monoclinic Ba$_6$Se$_3$TeS$_2$ (space group C2/m), (001) biaxial strain, ε = -1% by PBEsol (remark: without LO-TO splitting) -> top zone-centre optical mode 184 cm-1
rhombohedral Sc$_2$Mn$_3$Ir (space group R$\bar{3}$m) by HSE06 (remark: doubtful: it relaxed to a cell whose proportions differ from the given one's by over 8%; without LO-TO splitting) -> top zone-centre optical mode 325 cm-1